{"compound": "hydroxylated α-Al₂O₃ (0001) facet with bridge-bonded OH at a surface concentration of 15.3/nm²", "system": "Al atom (in CH4AlO; bonded to O and C, and to 2 O of the surface) of the adsorbed product of the step O-AlMe2* + H2O → O-AlMe(OH)* + CH4 (earlier: AlMe3 monomer binds at O-H and loses Me as CH4), surface concentration Γ = 0.73 nm⁻²", "method": "HSE06 ΔSCF on r2SCAN+rVV10 geometries", "remark": "its lab check passed, but had no case like this; its calibration, in a metal, may not carry over; the product may have lower forms", "Al 2p3/2 binding energy (referenced to the vacuum level of the adsorbate-free surface, calibrated to one measured line) [eV]": 77.26}